HSE06-D3(BJ)//r2SCAN+rVV10 run on NH2/NH-terminated amorphous Si3N4 (4.3 NH2/nm², 4.3 NH/nm²), (1,3-cyclohexadiene)(p-cymene)ruthenium adsorbed on a full inhibitor layer of acetylacetone (enol) (bound by Hacac + NH2* → C5H7O2* + NH3; 3.4 per nm²), less one molecule per cell,, 1.16 nm² surface unit cell (remark: not checked against measurements; crowded by its periodic images; one patch of a glass that a learned potential made; the slab has a lower form) finished: energy of molecular adsorption, with negative values meaning bound = -0.82 eV